crystal & case & theory & remark & result \\
\hline
SiMe3(NEt2) adsorbed on bare Co(0001) & 0.68 intact molecules per nm² & r²SCAN+rVV10 & at best metastable, as a reacted form is lower in r2SCAN+rVV10 & shortest bond from adsorbate H to surface Co 2.07 angstrom; largest Si-N bond length change, adsorbed minus free molecule 0.077 angstrom; largest C-N bond length change, adsorbed minus free molecule 0.029 angstrom; largest C-H bond length change, adsorbed minus free molecule 0.016 angstrom \\
H2 on the Co/Si-terminated (110) surface of CoSi2 & - & rev-vdW-DF2 & - & shortest H–Co bond length between adsorbate and surface 1.65 angstrom; length of the H–H bond in the adsorbed state 0.86 angstrom \\
Al(CH3CH(CH2)CH3)2(acetylacetonate) adsorbed on CoAl(110) with mixed Al–Co termination & acac: acetylacetonate & rev-vdW-DF2 & - & shortest H–Co bond length between adsorbate and surface 1.75 angstrom; shortest C–Co bond length between adsorbate and surface 2.01 angstrom; shortest O–Al bond length between adsorbate and surface 1.91 angstrom; shortest C–Al bond length between adsorbate and surface 2.49 angstrom; longest Al–C bond in the adsorbed species 1.99 angstrom; longest C–C bond in the adsorbed species 1.54 angstrom \\